Computed values

## Ag3AuCu2Sn2 (Amm2), at 20 GPa
GGA-PBEsol results
distance from Ag to its farthest first-shell neighbor: 2.844 Å
(V − V0)/V0: -11.97 %

## Sn₄AuIn₄Ag (C2, monoclinic), under biaxial strain of +2.4% in the (010) plane
GGA-PBEsol results
distance from Ag to its farthest first-shell neighbor: 2.899 Å
(010) out-of-plane strain: -4.428 %

## Sn₂NiCu₃Ag₂ (Pm, monoclinic), under uniaxial strain of +2% in the [001] direction
GGA-PBEsol results
distance from Ag to its farthest first-shell neighbor: 3.061 Å
average lateral strain: -0.816 %

## Ag₂Mo₅ (Fmmm, orthorhombic), under biaxial strain of -0.75% in the (001) plane
r²SCAN results
distance from Ag to its farthest first-shell neighbor: 3.243 Å
(001) out-of-plane strain: 0.644 %

## K₄Ag₂AsBi (Amm2, orthorhombic), under biaxial strain of -1.5% in the (001) plane
GGA-PBEsol results
distance from Ag to its farthest first-shell neighbor: 3.110 Å
(001) out-of-plane strain: 1.157 %

## orthorhombic SnAg₃, under biaxial strain of +1.6% in the (001) plane
GGA-PBEsol results
distance from Ag to its farthest first-shell neighbor: 3.022 Å

## Al₄ZnAg₂Pd (Amm2, orthorhombic), under biaxial strain of -1.6% in the (010) plane
GGA-PBEsol results
distance from Ag to its farthest first-shell neighbor: 3.049 Å
(010) out-of-plane strain: 3.139 %

## Sn₂Cu₃Ag₃ (Pmm2, orthorhombic), P = 10 GPa
GGA-PBEsol results
distance from Ag to its farthest first-shell neighbor: 2.917 Å
(V − V0)/V0: -7.087 %

## Ag2CuIn3Sn2 (Pm)
r²SCAN results
distance from Ag to its farthest first-shell neighbor: 3.253 Å

## SnCuAg₂ (Pmn2₁, orthorhombic), under biaxial strain of -1.5% in the (001) plane
r²SCAN results
distance from Ag to its farthest first-shell neighbor: 3.042 Å
(001) out-of-plane strain: 2.121 %